DFT results

According to PBEsol, a (110) film of Y2RuCo (about 7 Å thick, with Fe for the outermost Co) has a mean NN distance of 2.806 Å, a distance between the outermost atomic planes of 4.872 Å and a minimum distance d_min from a substitution site to any atom in the rest of the slab of 2.764 Å.

At the r2SCAN+rVV10 level, the W_Mo defect in CaMo₂O₄ (Imma) (substituted fraction x = 1/8) shows a cell spin magnetic moment of 0.000 μ_B and a largest single-site spin moment (m_max) of 1.722 μ_B.

According to HISS, the neutral v_O defect (site 4 of 4) in HFeO₂ (P1) (supercell of 32 atoms) has a calculated largest gap near EF of 4.376 eV, a calculated HOMO-LUMO gap of 4.376 eV, a cell spin magnetic moment of 0.000 μ_B and a largest single-site spin moment (m_max) of 4.196 μ_B.

According to r²SCAN, ordered MgS₀.₂Te₀.₈ (I4̄m2) has a lattice parameter a of 4.483 Å, a length of lattice vector c of 31.05 Å, a ρ of 3.534 g/cm^3, a mean NN distance of 2.705 Å and a minimum interatomic distance of 2.526 Å.

According to PBEsol, Pt₄AuSn (P2₁/m) has an electronic density of states near the Fermi level (within about 0.4 eV) of 0.566 states/eV per atom, a GH of 48.33 GPa, a modulus of elasticity (Hill average) of 135.4 GPa, a Poisson's ratio (Hill) of 0.400, a polycrystalline longitudinal sound velocity of 3.926 km s⁻¹ and a polycrystalline transverse sound velocity of 1.600 km s⁻¹.

At the r²SCAN level, the Br_Cl defect in ordered Ba₂AsCl₀.₅I₀.₅ (P2/m) (substituted fraction x = 1/4) shows a substitutional energy of 0.19 eV.

At the vdW-DF3-opt2 level, Ga substituting for Ti in A15 Ti3Ir (Pm-3n) (1 in 24) (remark: doubtful: it includes the strain energy of another functional's geometry) shows a substitutional energy of -0.32 eV.

According to optB88-vdW, the Cr_Au defect in delta-AuSn (substituted fraction x = 1/16) (remark: doubtful) has an electronic density of states near the Fermi level (within about 0.4 eV) of 0.366 states/eV per atom and a cell spin magnetic moment of 4.352 μ_B.

According to HSE06, the Sb_Te defect in Mg₃Se₂Te (Cc) (substituted fraction x = 1/8) has a calculated largest gap near EF of 1.455 eV, a calculated HOMO-LUMO gap of 1.165 eV, a cell spin magnetic moment of 1 μ_B and a largest single-site spin moment (m_max) of 0.358 μ_B.

At the HSE03 level, ZrNi₅B₂(100) (Immm) (film thickness 5.1 Å) shows a calculated E_gap of 0.00 eV.

At the SevenNet-l3i5+D3(BJ) (machine-learned potential) level, a 2D sheet of ordered W₀.₅Mo₀.₅SSe (C2/m) (3-layer-thick film) shows a cleaving energy of 0.57 J m⁻².

At the r²SCAN level, the neutral v_Mn defect in AgMnSnSe₄ (Imma) (supercell of 28 atoms) shows an electronic density of states near the Fermi level (within about 0.4 eV) of 0.378 states/eV per atom, a spin polarization P close to the Fermi level of 18.19 %, a cell spin magnetic moment of 9.076 μ_B and a largest single-site spin moment (m_max) of 3.560 μ_B.

According to r²SCAN, the neutral v_In defect (site 2 of 3) in In₃Ga₃As₄Sb₂ (Pmm2) (supercell of 24 atoms) has a mean outward NN displacement Δr around the defect of -0.481 Å and a largest displacement magnitude among host-lattice atoms of 1.021 Å.

At the r²SCAN level, HfMo₂S₆ (P3̄1m) shows an electronic density of states near the Fermi level (within about 0.4 eV) of 0.512 states/eV per atom.

At the PBEsol level, SrN (C2/m) shows a ΔHf of -0.62 eV per atom.

According to r2SCAN+D3(BJ), LaYCd₆ (P4/mmm) has an electronic density of states near the Fermi level (within about 0.4 eV) of 0.336 states/eV per atom.